MnTa4C2S4(001) surface (space group P2/m) by the study of adsorption in HSE06 (starting from r2SCAN+rVV10's structures) -> adsorption energy of CO by HSE06 -0.84 eV
cadmium tin phosphide chalcopyrite(001) surface by the study of adsorption in HSE06 (starting from r2SCAN+rVV10's structures) -> adsorption energy of CO by HSE06 -0.13 eV